Calculated properties

* hydroxylated monoclinic ZrO2 (001) facet with 7.5 μ-OH groups per nm², Ti atom (in C9H21O3Ti; bonded to 3 O, and to 3 O of the surface) of the adsorbed product of the step O-H* + Ti(OiPr)4 → O-Ti(OiPr)3* + iPrOH, adsorbate coverage of 0.93 per nm²: PBEsol ΔSCF on r2SCAN+rVV10 geometries (remark: not checked against measurements; the product may have lower forms; less sure for a transition metal in a compound) core-level Ti 2p3/2 binding-energy shift (relative to Ti bonded to 4 O in gaseous Ti(OiPr)4) 0.12 eV
* bare, unpassivated (001) surface of the C54 polymorph of TiSi2, surface Ti atom (bonded to 7 Si, and to O and C of the adsorbate; level with the adsorbate-free surface's top heavy atom) beside intact adsorbed COS, adsorbate coverage of 0.64 per nm²: PBEsol ΔSCF on r2SCAN+rVV10 geometries (remark: its lab check passed, but had no case like this; the thin slab distorts; the surface is metastable, as it has a lower form; partly dissociated, with a bond stretched by over 18%) Ti 2p3/2 CLS relative to the substrate component 0.62 eV
* clean (100) surface of TiN, surface Ti atom (bonded to 5 N, and to Cl of the adsorbate; 0.1 Å below the adsorbate-free surface's top heavy atom; one of 3 alike) beside the adsorbed product of the step ZrCl4 → ZrCl3* + Cl*, adsorbate coverage of 0.86 per nm²: PBEsol ΔSCF on r2SCAN+rVV10 geometries (remark: its lab check passed, but had no case like this; the product may have lower forms) Ti 2p3/2 CLS relative to the substrate component 0.05 eV
* hydroxylated anatase TiO2(001) surface (4.7 terminal OH/nm²), Ti atom (in C4H11O3Ti; bonded to 3 O, and to 2 O of the surface) of the adsorbed product of the step O-Ti(OEt)3* + H2O → O-Ti(OH)(OEt)2* + EtOH (earlier: Ti(OEt)4 monomer binds at O-H and loses OEt as EtOH), adsorbate coverage of 0.78 per nm²: HSE06 ΔSCF on r2SCAN+rVV10 geometries (remark: not checked against measurements; the real surface's full reconstruction is left out; the product may have lower forms; less sure for a transition metal in a compound) core-level Ti 2p3/2 binding-energy shift (relative to Ti bonded to 4 O in gaseous Ti(OEt)4) 0.39 eV
* AlN(0001) with 75% F coverage relative to the top-layer Al sites, Ti atom (bonded to 4 Cl, and to 2 F of the surface) of intact adsorbed TiCl4, adsorbate coverage of 1.00 per nm²: HSE06 ΔSCF on r2SCAN+rVV10 geometries (remark: not checked against measurements; the slab has an unscreened polarization field; a bond of the surface opens; less sure, as electrons probably drifted into a level that the hole pulls down; less sure for a transition metal in a compound) ΔBE(Ti 2p3/2) vs. gas-phase TiCl4 (reference Ti bonded to 4 Cl) 0.13 eV
* clean (10-10) surface of GaN, Ti atom (bonded to 4 N, and to N of the surface) of intact adsorbed Ti(NMe2)4, adsorbate coverage of 1.01 per nm²: PBEsol ΔSCF on r2SCAN+rVV10 geometries (remark: not checked against measurements; partly dissociated, with a bond stretched by over 18%; less sure, as electrons probably drifted into a level that the hole pulls down; less sure for a transition metal in a compound) core-level Ti 2p3/2 binding-energy shift (relative to Ti bonded to 4 N in gaseous Ti(NMe2)4) 0.94 eV